Relaxed structures from a DFT study of Cr on Al's site in Al4Sb3As (P-43m)

They can include metastable forms and reference structures, such as a clean host or a free molecule. Learned potentials proposed many of the starting structures, and made any amorphous part.

A periodic cell (Al23As6CrSb18, charge +3), relaxed in r2SCAN+rVV10:
48
Lattice="-6.0351 -6.0351 6.0351 -6.0351 6.0351 6.0351 -6.0351 0 -12.0703" pbc="T T T"
Sb -9.048 -0.023 -9.032
Al -7.481 1.418 -7.467
As -12.072 0.022 -6.029
As -6.029 0.014 -6.035
Sb -9.029 3.032 -6.041
Sb -9.157 -3.113 -5.893
Cr -10.669 -4.649 -4.65
Al -7.446 -1.409 -4.567
Al -10.636 1.467 -4.595
Al -4.624 1.459 -4.554
Sb -11.888 -3.122 -3.109
Sb -15.059 -0.028 -3.018
Sb -9.068 0.01 -3.043
Sb -3.041 -0.008 -3.012
Sb -12.091 3.037 -3.004
Al -16.638 -1.457 -1.456
Al -10.658 4.621 -1.456
Al -10.575 -1.405 -1.398
Al -4.61 -1.442 -1.441
Al -13.503 1.413 -1.446
Al -7.464 1.451 -1.442
Sb -9.066 -3.062 0.009
As -18.089 -0.006 0.01
As -12.056 0.013 0.002
As -6.043 -0.001 -0.004
Sb -9.029 3.06 -0.041
Al -1.472 -1.461 1.447
Al -13.503 -1.415 1.425
Al -7.463 -1.44 1.44
Al -10.576 1.462 1.41
Al -7.48 4.62 1.444
Al -4.614 1.433 1.467
Sb -15.166 0.16 2.933
Sb -6.036 -3.05 3.017
Sb -12.083 -2.975 3.04
Sb -9.047 -0.006 3.007
Sb -12.061 2.989 2.98
Sb -6.058 3.026 3.013
Al -7.496 -4.593 4.589
Al -10.595 -1.443 4.611
Al -4.654 -1.433 4.594
Al -13.447 1.469 4.638
Al -7.488 1.454 4.583
As -12.049 -0.012 6.044
Sb -9.076 3.013 6.025
Sb -9.047 -3.049 6.061
Al -7.45 -1.453 7.444
Al -10.604 1.431 7.482

A periodic cell (Al23As6CrSb18, charge +3, atomic moments summing to 2.2 μB), relaxed in r2SCAN+rVV10 with forces of up to 0.12 eV/Å left:
48
Lattice="-6.0351 -6.0351 6.0351 -6.0351 6.0351 6.0351 -6.0351 0 -12.0703" pbc="T T T"
Sb -9.056 -0.014 -9.037
Al -7.47 1.435 -7.491
Sb -9.1 -3.055 -5.957
As -6.037 0.002 -6.044
Sb -9.031 3.013 -6.046
Cr -10.701 -4.686 -4.663
Al -13.473 -1.428 -4.607
Al -7.436 -1.407 -4.557
Al -10.628 1.457 -4.599
Al -4.615 1.464 -4.587
Sb -11.972 -3.055 -3.04
Sb -15.064 -0.017 -3.006
Sb -9.049 0.016 -3.025
Sb -3.036 0.005 -3.028
Sb -12.08 3.003 -3.007
Al -10.65 4.627 -1.459
Al -10.587 -1.4 -1.415
Al -4.585 -1.43 -1.442
Al -13.5 1.44 -1.413
Al -7.463 1.454 -1.439
Sb -9.04 -3.035 0.015
As -12.057 0.003 0.008
As -6.028 -0.001 -0.013
Sb -9.053 3.031 -0.025
Al -13.514 -1.403 1.432
Al -4.603 1.427 1.443
Al -10.602 1.459 1.436
Al -7.484 4.614 1.436
Al -1.485 -1.471 1.457
Al -7.447 -1.411 1.45
Sb -12.086 -3.002 3.023
Sb -6.022 -3.038 3.021
Sb -9.048 -0.003 3.013
Sb -15.109 0.082 3.007
Sb -12.044 3.007 3.014
Sb -6.047 3.006 2.996
Al -7.486 -4.596 4.58
Al -10.618 -1.424 4.602
Al -4.619 -1.424 4.62
Al -13.467 1.47 4.618
Al -7.479 1.455 4.586
Al -4.585 4.574 4.567
Sb -9.045 -3.037 6.049
As -12.066 -0.01 6.04
As -6.036 0.024 6.033
Sb -9.076 2.985 6.032
As -6.09 5.964 5.991
Al -10.625 1.419 7.483

A periodic cell (Al23As6CrSb18, charge +1, atomic moments summing to 2.2 μB), relaxed in r2SCAN+rVV10 with forces of up to 0.12 eV/Å left:
48
Lattice="-6.0351 -6.0351 6.0351 -6.0351 6.0351 6.0351 -6.0351 0 -12.0703" pbc="T T T"
Sb -9.054 -0.015 -9.028
Al -10.647 -1.455 -7.454
Al -7.468 1.435 -7.484
Sb -9.063 -3.038 -5.969
As -12.069 0.018 -6.032
As -6.033 0.01 -6.028
Sb -9.039 3.021 -6.045
Cr -10.689 -4.682 -4.674
Al -13.486 -1.456 -4.607
Al -7.463 -1.428 -4.557
Al -10.616 1.457 -4.584
Al -4.604 1.471 -4.579
Sb -11.992 -3.051 -3.049
Sb -15.061 -0.018 -3.015
Sb -9.043 0.017 -3.013
Sb -3.035 0.002 -3.028
Sb -12.076 3.023 -3.007
Al -10.645 4.613 -1.452
Al -10.579 -1.432 -1.431
Al -4.586 -1.44 -1.441
Al -13.514 1.436 -1.436
Al -7.472 1.462 -1.437
Sb -9.04 -3.017 0.018
As -12.056 0.002 -0.006
As -6.032 0.003 -0.001
Sb -9.047 3.046 -0.017
Al -13.515 -1.426 1.426
Al -10.606 1.457 1.431
Al -7.485 4.602 1.447
Al -1.483 -1.478 1.465
Al -7.465 -1.437 1.457
Al -4.587 1.435 1.458
Sb -12.084 -2.988 3.028
Sb -6.024 -3.026 3.021
Sb -9.048 0.007 3.012
Sb -15.101 0.068 2.999
Sb -12.046 3.017 3.016
Sb -6.049 3.011 3.003
Al -7.512 -4.573 4.563
Al -10.61 -1.439 4.591
Al -13.482 1.476 4.615
Al -7.487 1.454 4.585
Al -4.575 4.563 4.561
Sb -9.054 -3.022 6.046
As -12.065 -0.006 6.04
Sb -9.067 3.004 6.033
As -6.095 5.978 5.982
Al -10.614 1.431 7.49

A periodic cell (Al23As6CrSb18, charge -1, atomic moments summing to 3.2 μB), relaxed in r2SCAN+rVV10:
48
Lattice="-6.0351 -6.0351 6.0351 -6.0351 6.0351 6.0351 -6.0351 0 -12.0703" pbc="T T T"
Sb -9.045 -0.006 -9.034
Al -7.489 1.507 -7.485
Al -10.575 -1.484 -7.429
As -6.044 0.033 -6.051
Sb -9.008 -3.057 -5.967
As -12.059 -0.02 -6.016
Sb -9.071 3.044 -6.02
Cr -10.71 -4.7 -4.689
Al -7.463 -1.432 -4.606
Al -10.616 1.455 -4.583
Al -4.596 1.47 -4.613
Al -13.481 -1.478 -4.528
Sb -3.048 0.002 -3.055
Sb -12.005 -3.044 -2.987
Sb -6.022 -3 -3.012
Sb -15.072 -0.004 -2.991
Sb -9.043 0 -3.017
Sb -12.06 3.041 -3.038
Al -7.48 1.458 -1.458
Al -10.619 4.654 -1.491
Al -4.572 -1.453 -1.447
Al -10.629 -1.437 -1.435
Al -13.498 1.49 -1.442
Sb -9.028 -2.993 0.012
As -12.056 0.026 0.006
As -6.03 -0.002 -0.012
Sb -9.064 3.042 -0.034
Al -4.575 1.42 1.44
Al -10.614 1.47 1.447
Al -7.492 4.573 1.444
Al -13.533 -1.397 1.457
Al -7.461 -1.441 1.469
Sb -12.073 -2.997 3.01
Sb -6.023 -3.018 3.045
Sb -9.048 0.009 3.024
Sb -15.065 0.102 3.014
Sb -6.04 2.978 2.988
Al -7.514 -4.613 4.561
Al -10.61 -1.453 4.6
Al -7.469 1.435 4.607
Al -13.485 1.461 4.614
Al -4.622 4.569 4.561
As -6.139 5.939 5.932
Sb -9.034 -3.021 6.049
Sb -9.08 2.979 6.046
As -12.064 -0.011 6.054
Al -10.625 1.422 7.514
Al -7.515 4.573 7.459

A periodic cell (Al23As6CrSb18, charge -3), relaxed in r2SCAN+rVV10:
48
Lattice="-6.0351 -6.0351 6.0351 -6.0351 6.0351 6.0351 -6.0351 0 -12.0703" pbc="T T T"
Al -7.477 -1.423 -10.582
Sb -9.046 0.028 -9.009
Al -7.436 1.544 -7.505
Al -10.549 -1.467 -7.405
As -6.029 0.035 -6.054
As -12.053 0.007 -6
Sb -9.021 3.061 -6.006
Sb -9.145 -3.128 -5.889
Cr -10.739 -4.757 -4.731
Al -7.487 -1.458 -4.666
Al -10.596 1.478 -4.562
Al -4.577 1.471 -4.625
Al -13.458 -1.477 -4.503
Sb -11.925 -3.144 -3.133
Sb -6.044 -2.984 -2.996
Sb -15.041 0.006 -2.964
Sb -9.03 -0.018 -3.019
Sb -3.023 0.03 -3.037
Sb -12.043 3.057 -2.987
Al -10.679 -1.465 -1.486
Al -7.476 1.447 -1.452
Al -10.55 4.677 -1.48
Al -16.656 -1.431 -1.414
Al -4.558 -1.449 -1.447
Al -13.51 1.53 -1.376
As -0.102 -0.033 -0.057
Sb -9.027 -2.977 -0.012
As -12.044 0.029 0.011
As -6.012 0.003 0.001
Sb -9.044 3.03 0.003
Al -13.527 -1.358 1.51
Al -7.466 -1.435 1.464
Al -4.566 1.445 1.455
Al -10.627 1.478 1.469
Al -7.471 4.584 1.471
Sb -15.156 0.17 2.931
Sb -12.058 -3.005 3.018
Sb -6.009 -2.989 3.046
Sb -9.04 0.022 3.038
Sb -6.014 3.007 3.031
Al -7.485 -4.554 4.592
Al -10.615 -1.438 4.611
Al -13.519 1.417 4.59
Al -7.456 1.452 4.63
Sb -9.04 -2.992 6.053
As -12.055 0.003 6.078
Sb -9.051 3.005 6.08
Al -10.604 1.424 7.539

A periodic cell (Al23As6CrSb18, charge -3, atomic moments summing to 3.5 μB), relaxed in r2SCAN+rVV10:
48
Lattice="-6.0351 -6.0351 6.0351 -6.0351 6.0351 6.0351 -6.0351 0 -12.0703" pbc="T T T"
Sb -9.024 0.022 -9.069
Al -10.555 -1.447 -7.467
Al -7.457 1.543 -7.518
As -6.034 0.038 -6.069
Sb -9.063 -3.008 -5.979
As -12.056 -0.011 -6.029
Sb -9.054 3.034 -6.024
Cr -10.704 -4.708 -4.682
Al -7.472 -1.428 -4.636
Al -10.618 1.472 -4.589
Al -4.6 1.458 -4.627
Al -13.487 -1.456 -4.527
Sb -3.043 0.004 -3.063
Sb -11.993 -3.008 -3.03
Sb -6.056 -2.997 -3.005
Sb -15.075 0.011 -2.978
Sb -9.051 0 -3.02
Sb -12.054 3.031 -3.026
Sb -6.027 3.011 -3.016
Al -4.566 -1.456 -1.453
Al -7.487 1.438 -1.451
Al -10.582 4.61 -1.461
Al -10.664 -1.42 -1.43
Al -13.527 1.534 -1.408
Sb -9.042 -2.997 -0.011
As -12.084 0.04 0.036
As -6.027 -0.023 -0.016
Sb -9.057 3.006 0.007
Al -4.564 1.42 1.412
Al -13.543 -1.417 1.502
Al -7.474 -1.444 1.457
Al -10.632 1.463 1.474
Al -7.479 4.574 1.454
Sb -6.025 -3.001 3.042
Sb -15.083 0.046 3.041
Sb -9.048 0.001 3.03
Sb -6.02 2.972 2.987
Al -7.493 -4.625 4.569
Al -10.614 -1.449 4.601
Al -13.509 1.407 4.602
Al -7.462 1.431 4.606
Al -4.62 4.572 4.578
As -6.132 5.947 5.933
Sb -9.024 -3.007 6.04
Sb -9.077 2.972 6.049
As -12.05 -0.02 6.066
Al -7.488 4.573 7.446
Al -10.63 1.416 7.528

A periodic cell (Al23As6CrSb18, charge -2, atomic moments summing to 3.7 μB), relaxed in r2SCAN+rVV10:
48
Lattice="-6.0351 -6.0351 6.0351 -6.0351 6.0351 6.0351 -6.0351 0 -12.0703" pbc="T T T"
Sb -9.021 0.021 -9.073
Al -10.551 -1.437 -7.464
Al -7.45 1.526 -7.521
As -6.024 0.033 -6.068
Sb -9.066 -3 -5.976
As -12.059 -0.001 -6.03
Sb -9.052 3.03 -6.027
Cr -10.71 -4.7 -4.679
Al -7.477 -1.42 -4.638
Al -10.617 1.465 -4.584
Al -4.583 1.456 -4.623
Al -13.484 -1.443 -4.521
Sb -3.033 0.003 -3.052
Sb -11.996 -2.999 -3.026
Sb -6.059 -3.002 -3.011
Sb -15.085 0.016 -2.982
Sb -9.047 0.002 -3.015
Sb -12.063 3.029 -3.019
Al -4.576 -1.464 -1.461
Al -7.482 1.451 -1.453
Al -10.582 4.615 -1.471
Al -10.663 -1.415 -1.432
Al -13.539 1.522 -1.405
Sb -9.039 -2.993 -0.01
As -12.09 0.031 0.033
As -6.027 -0.011 -0.016
Sb -9.068 2.999 0.009
Al -4.563 1.43 1.416
Al -7.47 -1.451 1.46
Al -13.544 -1.418 1.499
Al -10.639 1.454 1.476
Al -7.486 4.558 1.45
Sb -12.052 -3.023 3.014
Sb -6.021 -3.004 3.045
Sb -15.083 0.044 3.032
Sb -9.052 -0.001 3.03
Sb -6.019 2.974 2.987
Al -7.481 -4.625 4.576
Al -10.608 -1.465 4.607
Al -13.516 1.413 4.598
Al -7.47 1.443 4.601
Al -4.615 4.57 4.579
As -6.122 5.937 5.939
Sb -9.013 -3.013 6.045
Sb -9.082 2.979 6.047
As -12.062 -0.018 6.062
Al -7.485 4.571 7.447
Al -10.635 1.426 7.518

A periodic cell (Al23As6CrSb18, atomic moments summing to 2.8 μB), relaxed in r2SCAN+rVV10:
48
Lattice="-6.0351 -6.0351 6.0351 -6.0351 6.0351 6.0351 -6.0351 0 -12.0703" pbc="T T T"
Sb -9.053 -0.022 -9.032
Al -7.463 1.463 -7.512
Al -10.619 -1.473 -7.432
As -12.064 0.009 -6.024
As -6.036 0.026 -6.046
Sb -9.044 3.031 -6.049
Sb -9.04 -3.018 -5.923
Cr -10.703 -4.718 -4.711
Al -13.478 -1.469 -4.579
Al -7.446 -1.411 -4.567
Al -10.611 1.459 -4.581
Al -4.604 1.48 -4.6
Sb -3.056 0.005 -3.05
Sb -11.959 -3.038 -3.042
Sb -15.064 -0.023 -2.994
Sb -9.033 0.024 -3.009
Sb -12.08 3.029 -3.013
Al -10.63 4.635 -1.478
Al -10.584 -1.434 -1.437
Al -4.58 -1.444 -1.445
Al -13.52 1.459 -1.416
Al -7.47 1.469 -1.442
Sb -9.026 -3.002 0.023
As -12.051 0.008 -0.002
As -6.029 0.003 -0.004
Sb -9.057 3.048 -0.027
Al -13.531 -1.407 1.439
Al -10.605 1.463 1.441
Al -7.493 4.591 1.446
Al -7.454 -1.441 1.469
Al -4.58 1.428 1.45
Sb -12.082 -2.982 3.02
Sb -6.021 -3.032 3.04
Sb -9.043 0.004 3.018
Sb -15.078 0.106 3.016
Sb -12.048 3.025 3.021
Sb -6.048 2.993 2.99
Al -7.527 -4.603 4.554
Al -10.611 -1.441 4.597
Al -7.48 1.446 4.593
Al -13.479 1.471 4.62
Al -4.614 4.558 4.563
Sb -9.045 -3.022 6.044
Sb -9.088 2.979 6.034
As -6.156 5.941 5.951
As -12.066 -0.007 6.051
Al -10.617 1.417 7.507
Al -7.533 4.542 7.474

A periodic cell (Al23As6CrSb18, charge +2, atomic moments summing to 0.8 μB), relaxed in r2SCAN+rVV10 with forces of up to 0.12 eV/Å left:
48
Lattice="-6.0351 -6.0351 6.0351 -6.0351 6.0351 6.0351 -6.0351 0 -12.0703" pbc="T T T"
Sb -9.057 -0.013 -9.029
Al -7.473 1.442 -7.498
Al -10.604 4.569 -7.496
Al -10.659 -1.444 -7.442
As -12.07 0.029 -6.03
As -6.044 0.016 -6.034
Sb -9.026 3.029 -6.042
Sb -9.132 -3.067 -5.915
Cr -10.705 -4.676 -4.664
Al -13.478 -1.437 -4.601
Al -7.447 -1.421 -4.556
Al -10.625 1.471 -4.591
Al -4.611 1.466 -4.574
Sb -11.936 -3.069 -3.075
Sb -15.064 -0.007 -3.007
Sb -9.05 0.021 -3.024
Sb -3.024 0.009 -3.017
Sb -12.085 3.026 -2.996
Al -10.65 4.632 -1.456
Al -10.588 -1.413 -1.422
Al -4.586 -1.433 -1.446
Al -13.511 1.445 -1.407
Al -7.471 1.467 -1.432
Sb -9.042 -3.024 0.022
As -12.054 0.009 0.004
As -6.028 0.009 -0.01
Sb -9.052 3.06 -0.027
Al -13.519 -1.405 1.436
Al -10.597 1.471 1.43
Al -7.49 4.603 1.446
Al -1.484 -1.471 1.462
Al -7.452 -1.41 1.457
Al -4.604 1.439 1.459
Sb -12.089 -2.989 3.029
Sb -6.03 -3.026 3.015
Sb -9.057 0.007 3.013
Sb -15.147 0.117 2.967
Sb -12.043 3.017 3.013
Sb -6.048 3.024 3.01
Al -7.489 -4.58 4.582
Al -10.616 -1.428 4.606
Al -13.478 1.479 4.613
Al -7.484 1.461 4.587
As -12.074 -0.001 6.044
Sb -9.072 3.006 6.035
As -6.061 5.996 6.02
Sb -9.044 -3.026 6.059
Al -10.618 1.433 7.487

A periodic cell (Al47As12CrSb36, atomic moments summing to 2.7 μB), relaxed in r2SCAN+rVV10:
96
Lattice="6.0351 12.0703 6.0351 6.0351 6.0351 -12.0703 -6.0351 12.0703 -6.0351" pbc="T T T"
Sb 3.017 12.069 -15.08
Sb -0.006 15.106 -15.096
Sb 3.02 24.138 -15.081
Al 1.444 16.702 -13.55
Al 4.588 13.52 -13.515
Al 4.585 25.586 -13.515
As -0.003 12.072 -12.066
As 6.036 12.065 -12.067
Sb 3.005 15.11 -12.09
As 0.002 18.103 -12.061
As 6.043 18.097 -12.06
As 6.04 24.144 -12.06
Sb 3.031 21.129 -12.048
Al 4.624 10.584 -10.62
Al 1.452 13.513 -10.623
Al 7.482 13.514 -10.62
Al -1.448 16.652 -10.617
Al 4.583 16.659 -10.626
Al 1.451 19.557 -10.62
Al 7.471 19.557 -10.63
Al 4.593 22.705 -10.606
Al 7.484 25.598 -10.615
Sb 6.13 9.016 -9.065
Sb 3.033 12.047 -9.059
Sb 6.021 15.076 -9.055
Sb 9.012 18.083 -9.088
Sb -0.001 9.05 -9.046
Sb -3.027 12.067 -9.039
Sb -0.008 15.072 -9.036
Sb 3.018 18.102 -9.05
Sb 0 21.116 -9.047
Sb 6.039 21.123 -9.044
Sb 3.016 24.145 -9.041
Al 4.616 7.47 -7.507
Al 1.452 10.617 -7.482
Al 7.494 10.623 -7.468
Al -1.469 13.51 -7.45
Al 4.585 13.507 -7.482
Al 1.45 16.649 -7.484
Al 7.465 16.652 -7.488
Al 10.562 19.53 -7.535
Al 4.587 19.555 -7.481
Al 1.446 22.692 -7.477
Al 7.484 22.693 -7.471
Al 4.592 25.601 -7.481
As 11.951 18.039 -6.138
Sb 3.016 3.016 -6.03
As -0.004 6.034 -6.029
Sb 3.032 9.034 -6.045
Sb -3.032 9.071 -6.033
As 0.01 12.068 -6.031
As 6.025 12.055 -6.028
Sb 3.021 15.08 -6.033
Sb 9.017 15.056 -6.045
As 0.013 18.1 -6.04
As 6.032 18.103 -6.032
Sb 3.024 21.125 -6.03
Sb 9.056 21.113 -6.034
Sb -3.016 15.066 -5.934
Cr -4.67 13.385 -4.686
Al 1.446 7.475 -4.582
Al 4.583 10.611 -4.586
Al -1.478 10.665 -4.588
Al 1.45 13.521 -4.582
Al 7.465 13.503 -4.583
Al 10.581 16.634 -4.619
Al -1.422 16.671 -4.57
Al 4.589 16.656 -4.584
Al 1.455 19.547 -4.596
Al 7.48 19.553 -4.586
Al 4.586 22.701 -4.577
Sb -0.002 3.005 -3.002
Sb 3.012 6.013 -2.999
Sb -0.019 9.071 -3.028
Sb 3.018 12.064 -3.015
Sb -3.007 12.192 -3.008
Sb 0.024 15.096 -2.999
Sb 6.034 15.084 -3.009
Sb 3.026 18.11 -3.012
Sb 9.055 18.099 -3.021
Sb -0.013 21.095 -3.043
Al 1.408 22.675 -1.476
Al 1.452 4.549 -1.407
Al 4.588 7.473 -1.447
Al 1.443 10.623 -1.45
Al -1.411 13.537 -1.411
Al 4.585 13.517 -1.443
Al 1.464 16.671 -1.434
Al 7.483 16.663 -1.444
Al 4.584 19.566 -1.434
Sb 3.013 9.04 -0.01
As 6.035 12.067 0.004
Sb 3.025 15.087 0.012
Al 4.579 10.617 1.436
Al 7.479 13.518 1.453
Al 4.594 16.657 1.462

A periodic cell (Al47As12CrSb36, charge +1, atomic moments summing to 2.2 μB), relaxed in r2SCAN+rVV10:
96
Lattice="6.0351 12.0703 6.0351 6.0351 6.0351 -12.0703 -6.0351 12.0703 -6.0351" pbc="T T T"
Al 1.43 16.683 -13.535
As 0.002 12.066 -12.069
Sb 3.011 15.106 -12.087
As -0.002 18.102 -12.059
Sb 3.017 21.122 -12.055
Al 4.612 10.606 -10.638
Al 1.449 13.514 -10.63
Al -1.455 16.647 -10.618
Al 4.582 16.662 -10.626
Al 1.447 19.549 -10.612
Al 4.595 22.698 -10.611
Sb 6.113 9.028 -9.073
Sb 3.036 12.057 -9.061
Sb 6.028 15.088 -9.059
Sb 6.032 27.155 -9.059
Sb -0.007 15.079 -9.041
Sb 3.019 18.104 -9.049
Sb 0.002 21.12 -9.049
Sb 6.036 21.121 -9.049
Sb 3.017 24.14 -9.05
Al 4.609 7.464 -7.494
Al 1.454 10.611 -7.492
Al 7.504 10.641 -7.458
Al -1.455 13.499 -7.463
Al 4.59 13.517 -7.485
Al 1.454 16.649 -7.483
Al 7.471 16.659 -7.484
Al 4.588 19.553 -7.48
Al 1.449 22.692 -7.48
Al 7.485 22.69 -7.479
Al 4.591 25.585 -7.479
As 0.001 6.031 -6.033
Sb 3.033 9.043 -6.045
As 0.014 12.066 -6.039
As 6.027 12.067 -6.032
Sb -3.028 15.07 -5.961
Sb 3.023 15.085 -6.035
Sb 9.026 15.067 -6.048
As 0.008 18.104 -6.045
As 6.033 18.104 -6.033
Sb 3.021 21.125 -6.037
Sb 9.053 21.114 -6.033
Cr -4.669 13.439 -4.682
Al 1.443 7.479 -4.588
Al -1.461 10.646 -4.608
Al 4.589 10.614 -4.584
Al 1.46 13.514 -4.589
Al 7.474 13.509 -4.577
Al 10.593 16.627 -4.59
Al -1.417 16.68 -4.566
Al 4.591 16.656 -4.587
Al 1.461 19.546 -4.596
Al 7.479 19.55 -4.587
Al 4.59 22.692 -4.586
Sb 3.01 6.023 -3
Sb -0.015 9.068 -3.024
Sb -3.042 12.149 -3.047
Sb 3.023 12.068 -3.019
Sb 0.019 15.088 -3.019
Sb 6.035 15.09 -3.016
Sb 3.021 18.105 -3.019
Sb 9.053 18.103 -3.023
Sb -0.012 21.103 -3.044
Sb 6.032 21.119 -3.018
Sb 3.013 24.138 -3.016
Al -1.455 7.483 -1.456
Al 1.446 10.626 -1.455
Al 1.445 22.663 -1.476
Al 1.433 4.572 -1.424
Al 4.587 7.482 -1.446
Al -1.432 13.543 -1.434
Al 4.59 13.517 -1.449
Al 1.461 16.663 -1.44
Al 7.484 16.657 -1.446
Al 4.591 19.55 -1.444
Al -1.441 19.554 -1.441
As 0.001 6.045 0
Sb 3.013 9.053 -0.009
As -0.005 12.065 -0.007
As 6.037 12.069 -0.003
Sb 3.022 15.085 0
Sb 9.051 15.083 -0.003
As -0.001 18.101 -0.001
Sb 3.011 21.12 -0.003
Al 1.449 7.492 1.448
Al 4.587 10.624 1.436
Al 1.437 13.526 1.436
Al 7.483 13.514 1.445
Al 4.591 16.655 1.45
Al 1.448 19.548 1.448
Sb 3.017 6.041 3.015
Sb 2.993 12.055 2.992
Sb 6.036 15.079 3.019
Sb 3.015 18.097 3.015
Al 4.555 13.512 4.556
As 5.964 12 5.965

A periodic cell (Al47As12CrSb36, charge -1, atomic moments summing to 3.2 μB), relaxed in r2SCAN+rVV10:
96
Lattice="6.0351 12.0703 6.0351 6.0351 6.0351 -12.0703 -6.0351 12.0703 -6.0351" pbc="T T T"
Sb 0.005 15.103 -15.093
Sb 3.024 24.133 -15.078
Al 1.495 16.685 -13.554
Sb 3.031 9.048 -12.067
As 0 12.07 -12.068
As 6.035 12.066 -12.065
Sb -3.013 15.088 -12.068
Sb 3.008 15.081 -12.075
As 0.015 18.106 -12.092
Sb 3.028 21.128 -12.081
Al 4.596 10.621 -10.598
Al 1.437 13.522 -10.614
Al 4.584 16.649 -10.629
Al -1.43 16.662 -10.632
Al 1.456 19.555 -10.639
Al 4.587 22.692 -10.622
Sb 3.041 6.036 -9.06
Sb 6.11 9.087 -9.102
Sb 2.999 12.072 -9.052
Sb 6.028 15.078 -9.056
Sb 3.019 18.104 -9.056
Sb 0.006 21.117 -9.055
Sb 0.003 9.052 -9.049
Sb -3.025 12.067 -9.028
Sb -0.025 15.073 -9.038
Sb 6.041 21.126 -9.049
Sb 3.022 24.144 -9.048
Al 4.646 7.514 -7.536
Al 1.445 10.624 -7.471
Al 7.466 10.63 -7.474
Al 4.58 13.508 -7.482
Al 1.45 16.642 -7.493
Al 7.477 16.649 -7.489
Al 10.595 19.512 -7.5
Al 4.59 19.553 -7.483
Al 1.449 22.693 -7.482
Al 7.493 22.689 -7.471
Al 4.598 25.599 -7.486
Al -1.489 13.532 -7.425
Sb 3.032 9.035 -6.055
As 0.02 18.103 -6.052
As 0.005 6.033 -6.034
Sb -3.019 9.063 -6.027
As -0.006 12.063 -6.022
As 6.02 12.069 -6.017
Sb 3.018 15.082 -6.03
Sb 9.018 15.053 -6.04
As 6.04 18.104 -6.033
Sb 3.026 21.13 -6.033
Sb -3.036 15.104 -5.938
Cr -4.679 13.418 -4.687
Al 1.467 7.471 -4.591
Al 4.579 10.609 -4.587
Al 1.438 13.518 -4.58
Al 7.463 13.505 -4.575
Al 10.598 16.624 -4.624
Al -1.425 16.673 -4.588
Al 4.589 16.658 -4.586
Al 1.46 19.539 -4.607
Al 7.494 19.554 -4.584
Al 4.587 22.705 -4.572
Al -1.453 10.625 -4.548
Sb 0.001 21.09 -3.052
Sb 0 3.007 -2.997
Sb -3.015 6.035 -3.014
Sb 3.022 6.015 -3.02
Sb 0.013 9.032 -3.023
Sb -2.993 12.117 -3.041
Sb 3.017 12.068 -3.015
Sb 0.002 15.093 -3.004
Sb 6.037 15.096 -3.009
Sb 3.027 18.11 -3.013
Al 4.589 7.472 -1.456
Al -1.449 19.552 -1.453
Al 1.412 22.657 -1.464
Al 1.466 4.566 -1.414
Al -1.439 7.478 -1.441
Al 1.444 10.614 -1.45
Al -1.444 13.492 -1.45
Al 4.588 13.518 -1.444
Al 1.455 16.659 -1.445
Al 7.498 16.669 -1.45
Al 4.587 19.563 -1.435
Sb 3.017 9.043 -0.007
As 0.005 12.061 0.005
As 6.039 12.07 0.006
Sb 3.025 15.092 0.009
As 0.002 18.107 0.002
Al 4.584 10.613 1.443
Al 1.436 13.515 1.436
Al 1.453 7.47 1.453
Al 7.488 13.519 1.462
Al 4.603 16.654 1.462
Al 1.45 19.557 1.451
Sb 2.989 12.062 2.987
As 5.935 11.967 5.935

A periodic cell (Al47As12CrSb36, charge -2, atomic moments summing to 3.6 μB), relaxed in r2SCAN+rVV10:
96
Lattice="6.0351 12.0703 6.0351 6.0351 6.0351 -12.0703 -6.0351 12.0703 -6.0351" pbc="T T T"
Sb 0.009 15.113 -15.091
Al 1.502 16.693 -13.546
Sb 3.047 9.049 -12.062
As 0.005 12.069 -12.075
Sb -3.013 15.092 -12.069
Sb 3.016 15.073 -12.078
As 0.007 18.114 -12.094
Sb 3.023 21.132 -12.092
Al 4.624 10.596 -10.566
Al 1.455 13.518 -10.625
Al 4.586 16.645 -10.634
Al -1.428 16.675 -10.637
Al 1.453 19.56 -10.647
Al 4.583 22.69 -10.629
Sb 3.045 6.042 -9.055
Sb 6.096 9.043 -9.062
Sb 0.005 9.057 -9.052
Sb 3.001 12.063 -9.057
Sb 0 15.08 -9.077
Sb 6.029 15.076 -9.057
Sb 3.022 18.108 -9.066
Sb 6.046 21.131 -9.052
Sb -3.018 12.077 -9.03
Sb 3.024 24.149 -9.049
Al 4.62 7.542 -7.51
Al 1.434 10.64 -7.465
Al 7.436 10.62 -7.483
Al 4.571 13.509 -7.485
Al -1.473 13.575 -7.455
Al 1.447 16.649 -7.509
Al 7.483 16.645 -7.489
Al 4.593 19.555 -7.49
Al 1.448 22.695 -7.486
Al 7.505 22.684 -7.468
Al 4.605 25.605 -7.49
As 0.023 18.11 -6.064
As -0.002 6.035 -6.034
Sb 2.995 9.046 -6.039
Sb -3.019 9.076 -6.029
As -0.023 12.079 -6.03
As 6.009 12.074 -6.015
Sb -3.02 15.083 -5.983
Sb 3.01 15.089 -6.036
Sb 9.021 15.052 -6.031
As 6.042 18.106 -6.036
Sb 3.031 21.134 -6.036
Cr -4.687 13.416 -4.699
Al 1.447 7.483 -4.583
Al 4.563 10.615 -4.591
Al 1.424 13.525 -4.583
Al 7.455 13.505 -4.58
Al 10.61 16.643 -4.631
Al -1.446 16.657 -4.636
Al 4.586 16.66 -4.589
Al 1.457 19.54 -4.617
Al 7.501 19.556 -4.584
Al 4.588 22.712 -4.574
Al -1.475 10.658 -4.536
Sb 0.006 21.087 -3.052
Sb 0.01 3.014 -2.993
Sb -3.013 6.039 -3.016
Sb 3.016 6.029 -3.037
Sb -0.005 9.039 -3.023
Sb 6.036 9.055 -3.027
Sb -3.027 12.128 -3.028
Sb 3.007 12.074 -3.016
Sb -0.021 15.098 -3.014
Sb 6.036 15.099 -3.007
Sb -3.016 18.075 -3.017
Sb 3.023 18.113 -3.014
Al 4.587 7.474 -1.466
Al 1.438 10.61 -1.451
Al -1.456 13.481 -1.457
Al 1.442 16.654 -1.454
Al 7.499 16.677 -1.451
Al -1.462 19.545 -1.464
Al 1.407 22.677 -1.464
Al 1.504 4.562 -1.415
Al -1.43 7.472 -1.433
Al 4.583 13.519 -1.445
Al 4.583 19.57 -1.434
As 0.007 6.012 0.005
Sb 3.015 9.04 -0.008
As 0.005 12.062 0.004
As 6.037 12.071 0.004
Sb 3.02 15.095 0.008
As 0.001 18.11 -0.001
Al 4.583 10.61 1.444
Al 1.438 13.509 1.436
Al 1.45 19.567 1.449
Al 1.453 7.459 1.451
Al 7.489 13.522 1.462
Al 4.604 16.65 1.466
Sb 2.995 12.068 2.993
Al 4.582 13.473 4.58
As 5.939 11.963 5.935
